Task: estimate the r2SCAN ΔSCF on r2SCAN+rVV10 geometries result for a Ru atom (bonded to 8 C) of intact adsorbed RuCpEt(CO)2 on bare Ru(0001) surface (at a coverage of 0.99/nm²) (remark: its lab check passed, but had no case like this; at best metastable, as a reacted form is lower; less sure for a transition metal in a compound).
Answer: Ru 3d5/2 core-electron binding energy (CEBE) from E_F on a scale anchored to one measured line 280.62 eV, ΔE_B(Ru 3d5/2) relative to the substrate line 0.63 eV, initial-state contribution to the Ru 3d5/2 core-level shift relative to the substrate peak 0.30 eV and core-hole screening contribution to the Ru 3d5/2 BE shift relative to the substrate signal 0.33 eV

Q: What does r2SCAN ΔSCF on r2SCAN+rVV10 geometries give for a surface Ru atom (bonded to 6 Al and 4 Ru, and to C and Al of the adsorbate; 0.1 Å above the adsorbate-free surface's top heavy atom) beside reacted AlMe2(OiPr) (split into C4H10AlO (on Al and Ru) and CH3 (on Ru)) on bare RuAl(110) (coverage 1.00 per nm²) (remark: its lab check passed, but had no case like this; its calibration, in a metal, may not carry over; other products may be lower)?
A: The Ru 3d5/2 core-electron binding energy (CEBE) from E_F on a scale anchored to one measured line is 278.89 eV.